DFT results

Within r2SCAN meta-GGA, SrBeSbH (No. 156) is found to have a crystallographic density Dx of 4.729 g/cm^3, an average nearest-neighbor distance of 1.986 Å, a lattice constant a of 4.245 Å, a c lattice constant of 4.935 Å and an avg. NN distance at the Sr site (3 neighbors) of 2.503 Å.
Within r2SCAN meta-GGA, YNi₂Zn (No. 166) is found to have a crystallographic density Dx of 6.876 g/cm^3, an average nearest-neighbor distance of 2.481 Å, a lattice constant a of 4.103 Å, a c lattice constant of 13.50 Å and an avg. NN distance at the Zn site (6 neighbors) of 2.410 Å.